compound	space group	case	theory	nearest-neighbour distance of Ti in the bulk, charge state +1 [Å]	net charge on the titanium atom from Löwdin population analysis, for the bulk defect with total charge +1 [e]	Hirshfeld-projected atomic moment of titanium in the bulk for defect charge +1 [Bohr magnetons]
cubic germanium	No. 227	Ti on an interstitial site at the Shockley partial with a 30° angle between Burgers vector and dislocation line, Burgers vector 1/6⟨112⟩, line along ⟨110⟩, glide plane (111), core structure: glide set, with its core atoms paired along the line, one defect per 16.1 Å of line	DFT (r2SCAN)	2.57	0.62	1.62